With r2SCAN, we obtain for 4H-SiC (space group P6₃mc) in which Tl replaces 2.78% of the Si atoms (1.3×10²¹ cm⁻³) (ordered array of neutral impurities on hexagonal (h) sites, 4 nearest-neighbor C, pure host's r2SCAN lattice, local symmetry 3m, spin-orbit coupling neglected) (remark: not checked against measurements; another form is close in energy, and other methods may prefer it) a magnetic moment per dopant atom of 0.97 μB, a Tl local moment of 0.08 μB and a moment carried by the atoms neighbouring thallium of 0.32 μB.
Calculations on 2H-MoTe2 (P63/mmc) with Hf on 4.17% of the Mo sites (5.4×10²⁰ cm⁻³) (bulk layered crystal, periodic array of neutral dopants, at the undoped r2SCAN+rVV10 lattice, site symmetry mm2, no spin-orbit coupling) with r²SCAN on r²SCAN+rVV10 geometries (remark: not checked against measurements; another form is close in energy, and other methods may prefer it; its carriers are neither clearly free nor bound) yield a magnetic moment per dopant atom of 1.98 μB, a Hf local moment of 0.09 μB and a moment carried by the atoms neighbouring hafnium of -0.04 μB.
Calculations on GaAlAs2 (space group P-4m2) in which C replaces 3.12% of the Ga atoms (3.4×10²⁰ cm⁻³) (atomically ordered alloy, neutral dopants on a regular lattice, r2SCAN cell of the dopant-free crystal, SOC off) with TASK on r²SCAN geometries (remark: not checked against measurements) yield a magnetic moment per dopant atom of 0.47 μB, a C local moment of 0.08 μB and a moment carried by the atoms neighbouring carbon of 0.09 μB.
Calculations on GaAs (F-43m) with Hf on 3.12% of the Ga sites (6.9×10²⁰ cm⁻³) (periodic array of neutral dopants, at the undoped r2SCAN lattice, no spin-orbit coupling) with TASK on r²SCAN geometries (remark: not checked against measurements) yield a magnetic moment per dopant atom of 1 μB, a Hf local moment of 0.58 μB and a moment carried by the atoms neighbouring hafnium of -0.09 μB.
With TASK on r²SCAN geometries, we obtain for InP (F-43m) with Zr on 3.12% of the In sites (6.1×10²⁰ cm⁻³) (periodic array of neutral dopants, at the undoped r2SCAN+rVV10 lattice, site symmetry -42m, no spin-orbit coupling) (remark: not checked against measurements; another form is close in energy, and other methods may prefer it) a magnetic moment per dopant atom of 1 μB, a Zr local moment of 0.58 μB and a moment carried by the atoms neighbouring zirconium of -0.09 μB.
Calculations on the F-43m AlAs host with tin incorporated at 1.56% of the aluminum lattice positions (3.4×10²⁰ cm⁻³) (periodically repeated neutral dopants, lattice constants fixed at the undoped r2SCAN values, no SOC) with TASK on r²SCAN geometries (remark: not checked against measurements; dopant states pin the Fermi level, so the carrier count is an estimate) yield a magnetic moment per dopant atom of 0.71 μB, a Sn local moment of 0.11 μB and a moment carried by the atoms neighbouring tin of 0.18 μB.
Calculations on the F-43m AlP host with carbon incorporated at 3.12% of the aluminum lattice positions (7.6×10²⁰ cm⁻³) (periodically repeated neutral dopants, lattice constants fixed at the undoped r2SCAN values, no SOC) with LAK on r²SCAN geometries (remark: not checked against measurements) yield a magnetic moment per dopant atom of 0.95 μB, a C local moment of 0.13 μB and a moment carried by the atoms neighbouring carbon of 0.18 μB.
Calculations on BP (F-43m) with 3.12% of the P atoms replaced by O (1.3×10²¹ cm⁻³) (ordered neutral dopants, r2SCAN lattice parameters of the pristine host, site symmetry 3m, spin-orbit coupling neglected) with r2SCAN (remark: not checked against measurements) yield a magnetic moment per dopant atom of 1 μB, an O local moment of 0.04 μB and a moment carried by the atoms neighbouring oxygen of 0.32 μB.